- ordered Mg0.5Zn0.25Cd0.25S (space group Cm): HSE06 hybrid DFT (remark: doubtful: it includes the strain energy of another functional's geometry) ΔH_mix relative to MgZnS2 (P1) and MgCdS2 (P1) 7.535 meV/atom